Calculated properties

Compound & Symmetry & Case & Theory & Remark & Substitution energy [eV] \\
\hline
Lu$_3$TaO$_7$ & C222$_1$ & $\mathrm{Ti_{Lu}}$ (7-fold site), 1 in every 12 substituted & DFT (PBEsol) & - & 2.45 \\
PtPdSn$_4$ & P4/mmm & $\mathrm{Au_{Pt}}$, 1 in every 4 substituted & OFR2 & doubtful: it includes the strain energy of another functional's geometry & 1.12 \\